1. bulk GaAs (F-43m) in which Bi substitutes for 6.25% of the As (N_Bi = 1.4×10²¹ cm⁻³), periodic array of neutral dopants, at the undoped r2SCAN lattice, no spin-orbit coupling: r2SCAN (remark: not checked against measurements) conduction-band velocity normalised to the undoped value, after correction for supercell folding, at the energy to which one electron per dopant would fill the band 1.02, spectral weight of the unfolded conduction band at the hypothetical EF for n = N_dopant 95 %, proportion of conduction-band wavefunction weight on Bi sites at EF assuming one electron per dopant 2.1 %, wavefunction weight of the undoped conduction band on the replaced atom, at the nominal Fermi level for one electron per impurity atom 2.4 %
2. bare Cu(111), reaction Hf(OiPr)4 → C12H27HfO4* + H* (by C-H scission; Hf(OiPr)4 = tetraisopropoxohafnium) at a full inhibitor layer of aniline (bound by aniline → C6H6N* + ½ H2; 5.4 per nm²), less one molecule per cell,, 1.48 nm² cell: optB88-vdW//r²SCAN+rVV10 (remark: not checked against measurements) transition-state energy relative to the separated reactants 0.77 eV, reaction barrier from the adsorbed state 1.97 eV, inhibitor-induced shift in transition-state energy (inhibited minus uninhibited surface, each at its best site) 1.47 eV, ΔEr for forming the adsorbed products from the non-interacting reactants 0.38 eV
3. first transition state in the aqueous oxidation of the Si-Ge bond of Si(GeH3)2F-GeH3 (a cluster model of SiGe) by peracetic acid, 3 further explicit waters, etchant at 1 mol/L, multistep oxidation; at this point: Si-O forms and H transfer: B3LYP-D4/C-PCM Si-Ge bond distance (bond to the leaving group) 2.397 Å, magnitude of the imaginary wavenumber 84 cm⁻¹, Si···O distance for the bond being formed 2.102 Å, entering group–reaction centre–leaving group angle 89 degrees
4. reaction Rh(C2H4)2(Cp)* → Rh(cyclo[CCHCHCHCH])(C2H4)2* + H* on Rh(111) precovered with 5.1 H per nm², 1.57 nm² cell: RPBE//rev-vdW-DF2 transition-state energy relative to that on the clean surface, both referenced to the gas phase 0.02 eV
5. Ni(CH₂CHCH₂)₂ + HCl → Ni(CH₂CHCH₂)Cl + CH₃CHCH₂ (gas-phase protonolysis): ωB97X-D3(BJ) activation entropy at 298 K and 1 bar relative to the separated reactants on the singlet surface -134.5 J/(mol K), ZPVE term in the enthalpy barrier for the singlet channel with respect to infinitely separated reactants 1.5 kJ mol⁻¹
6. gas-phase reaction Sn(iPr)4 → Sn(iPr)3 + iPr: a collision-limit estimate on ωB97M(2)//PBE0-D3(BJ) (remark: not checked against measurements) log10(k∞,max/s⁻¹) at 200 °C -8.3, log10(k∞,max/s⁻¹) at 300 °C -3.2, log10(k∞,max/s⁻¹) at 400 °C 0.3
7. bond scission of adsorbed CH₃CH₂CH₂ that gives CH₃CH₂CH* and H* on platinum (111): optB88-vdW//rev-vdW-DF2 (remark: the same calculation in rev-vdW-DF2 missed its lab check) activation energy from the adsorbed reactant 0.79 eV
8. amorphous phase of In-Ga-Zn-O with 1:3:2 cation stoichiometry, O atom (bonded to 2 In, 1 Ga and 1 Zn; 3.84 Å from the defect) at an O vacancy (charge +2; the missing O was bonded to 1 In, 1 Ga and 1 Zn; nearest metals Zn at 2.4 Å, In at 2.5 Å, Ga at 2.8 Å, Zn at 3.1 Å and Zn at 3.3 Å): r2SCAN (remark: such values missed their lab check; a learned potential made the glass) C_Q(¹⁷O) 2.59 MHz, quadrupole asymmetry parameter η 0.89
9. GaN(10-10), with one NH2 on each top Ga and one H on each top N, reaction N-H* + MoO2Cl2 → N-MoO2Cl* + HCl (first ligand exchange), 0.99 nm² cell: r²SCAN+rVV10 zero-point vibrational energy (ZPVE) correction to the barrier height, measured from the adsorbed state -0.05 eV, zero-point energy correction to the transition-state energy relative to the separated reactants -0.05 eV, ΔE_ZPE of adsorption, prior to reaction 0.00 eV, zero-point correction to ΔE_rxn, from the separated reactants to the separated products -0.14 eV
10. the gas-phase dissociative ionization e⁻ + RhBr(CO)3 → RhBr(CO)2⁺ + CO + 2 e⁻: B2GP-PLYP-D3(BJ)//ωB97X-D3(BJ) (remark: not checked against measurements) thermochemical reaction threshold ΔE(0 K) 10.88 eV
11. Ti(CH₃)(NH)Cl₃ adsorbed on the N/Ti termination of TiN(100): rev-vdW-DF2 minimum bond length from adsorbed-species titanium to surface nitrogen 2.27 Å, shortest titanium-titanium bond from adsorbate to surface 2.97 Å, minimum bond length from adsorbed-species chlorine to surface titanium 2.44 Å, minimum bond length from adsorbed-species nitrogen to surface titanium 1.97 Å, d_Ti–C of the adsorbed species 2.12 Å, maximum Ti-Cl bond length within the adsorbate 2.61 Å
12. clean ruthenium (0001) surface, (1,3-cyclohexadiene)(p-cymene)ruthenium adsorbed on a full inhibitor layer of aniline (bound by aniline → C6H6N* + ½ H2; 1.9 per nm²), less one molecule per cell,, 1.57 nm² cell: r²SCAN+rVV10 (remark: crowded by its periodic images) shortest C–Ru distance between the molecule and the surface (C in the molecule, Ru in the surface) 2.15 Å, interatomic distance of the closest molecule–surface ruthenium–ruthenium pair 2.24 Å, vertical position of the precursor's Ru atom relative to the topmost non-hydrogen atom of the unperturbed layer, positive above -0.3 Å, Bader net charge of the adsorbate -0.66 e
13. one Zr atom on free-standing pristine monolayer 1T-TiS2: rev-vdW-DF2 on r²SCAN+rVV10 geometries (remark: not checked against measurements) through-sheet diffusion barrier from where the atom lands 1.57 eV
14. Ca₅Ir (Pnma), r2SCAN structure, axes c < a < b: HSE06 + Boltzmann transport with a constant mean free path (remark: the same calculation in r2SCAN missed its lab check) low-field ordinary Hall constant at 295 K for a field applied along the a direction (positive if hole-like) -9.45 ×10⁻¹⁰ m³/C, 295 K ordinary Hall coeff. (low field, B along b, − for electrons, + for holes) -4.71 ×10⁻¹⁰ m³/C, low-field ordinary RH (295 K, H ∥ c) -5.68 ×10⁻¹⁰ m³/C, orientationally averaged weak-field ordinary Hall coefficient at 295 K -6.61 ×10⁻¹⁰ m³/C
15. bond scission of adsorbed CH₃CH(CH₃)NCH that gives CH₃CH(CH₃)NC* and H* on nickel (111): optB88-vdW//rev-vdW-DF2 (remark: not checked against measurements) reaction energy at infinite separation of the adsorbed species -0.19 eV
16. gaseous NiH(acac), acac: acetylacetonate: r²SCAN-D4//ωB97X-D3(BJ) (remark: the singlet is spin-contaminated, so the true gap may be twice this) singlet energy relative to the triplet 25.6 kJ mol⁻¹
17. wurtzite AlN (P63mc), interstitial Ge, in the lowest form on its migration path: HSE06 (remark: a rival form or path lies close; not checked against measurements) lowest principal elastic dipole moment at charge 0 (positive sign: defect expands the lattice) 26.0 eV, middle principal value of the elastic dipole tensor Pij at q = 0 (positive = expands the crystal) 29.8 eV, elastic dipole tensor, max. principal value (q = 0, > 0 for expansion) 36.4 eV
18. Br₂ on an otherwise clean W(110) surface, coverage 0.88 per nm², reacted: split into 2 × Br (on W), 1 Br-Br bond opened: r²SCAN+rVV10 min. d(Br–W), adsorbate Br to surface W 2.64 Å
19. [Ni(H₂O)₆]²⁺ + C₃H₃N₂⁻ = [Ni(C₃H₄N₂)(OH)(H₂O)₄]⁺ + H₂O (aqueous), ligand, in any protonation state: pyrazole: ωB97M-V/SMD//B3LYP-D4 with 12 explicit outer waters (remark: this method missed its lab check; the method's mean absolute error on like measurements is 1.8 log units) base-10 logarithm of the binding constant K at 25 °C 10.6, ΔrG° at 25 °C -60.8 kJ mol⁻¹
20. gaseous RhMe(CO)4, name: tetracarbonyl(methyl)rhodium: B2GP-PLYP-D3(BJ)//ωB97X-D3(BJ) (remark: not checked against measurements; the ion is at best metastable) EA_ad 0.56 eV, first VDE of the corresponding monoanion 1.48 eV
21. polar o-phase (Pca21) Hf₀.₅Zr₀.₅O₂ (011) film with 8 layers of metal ions and vacuum on both sides, polar axis c, Hf and Zr in alternate planes, with 5 H2O taken up on each face per 37 Å² cell: r²SCAN+rVV10 (remark: not checked against measurements) mean cation–O bond length for 3-coordinate O on the positively polarized surface 2.08 Å, mean Bader partial charge on oxygen atoms bridging 3 cations at the face toward which the polarization points -1.30 e, d_avg(OH–cation) for 1-coordinate OH at the positive polar surface 2.12 Å, mean net charge from Bader analysis of OH with 1 cation neighbour on the polarisation's positive face -0.69 e, average cation–OH bond length for 2-fold coordinated OH on the positive polar surface 2.18 Å, average Bader charge of OH coordinated to 2 cations on the positively polarized surface -0.71 e
22. gas-phase reaction SnMe3(NHMe) → SnHMe3 + HN=CH2: transition-state theory on ωB97M(2)//PBE0-D3(BJ) (remark: not checked against measurements) log10(k∞/s⁻¹) at 200 °C -16.5, log10(k∞/s⁻¹) at 300 °C -11.3, log10(k∞/s⁻¹) at 400 °C -7.7
23. the gas-phase reaction GeH3F → GeH2F + H: a collision-limit estimate on r²SCAN-D4//PBE0-D3(BJ) (remark: not checked against measurements) log10(k∞,max/s⁻¹) at 200 °C -20.4, log10(k∞,max/s⁻¹) at 300 °C -13.8, log10(k∞,max/s⁻¹) at 400 °C -9.2
24. gaseous Mo(CO)(NO)⁺, triplet, cation of: carbonyl(nitrosyl)molybdenum: PBE0-D3(BJ)//ωB97X-D3(BJ) (remark: the singlet is spin-contaminated, so the true gap may differ much) S–T gap E_singlet − E_triplet (without ZPVE) 0.17 eV